Computed values

trigonal CsW3Br3Cl4 [P-31c] by r2SCAN+U+rVV10 → vibrational free energy (50 K) 28 meV/atom, vibrational free energy (100 K) 22 meV/atom, vibrational free energy (200 K) -2 meV/atom, vibrational free energy (298 K) -36 meV/atom, vibrational free energy (600 K) -185 meV/atom, vibrational free energy (1000 K) -442 meV/atom
cubic SrGd2O4 [Fd-3m] by DFT-r2SCAN → vibrational free energy (50 K) 50 meV/atom, vibrational free energy (100 K) 47 meV/atom, vibrational free energy (200 K) 35 meV/atom, vibrational free energy (298 K) 13 meV/atom, vibrational free energy (600 K) -92 meV/atom, vibrational free energy (1000 K) -289 meV/atom
Li2In2SiS6 [Cc] by DFT-r2SCAN → vibrational free energy (50 K) 44 meV/atom, vibrational free energy (100 K) 41 meV/atom, vibrational free energy (200 K) 25 meV/atom, vibrational free energy (298 K) 1 meV/atom, vibrational free energy (600 K) -116 meV/atom, vibrational free energy (1000 K) -328 meV/atom
tetragonal MgGa2SiN4 [I-42m] by DFT-r2SCAN → vibrational free energy (50 K) 89 meV/atom, vibrational free energy (100 K) 88 meV/atom, vibrational free energy (200 K) 83 meV/atom, vibrational free energy (298 K) 72 meV/atom, vibrational free energy (600 K) 8 meV/atom, vibrational free energy (1000 K) -130 meV/atom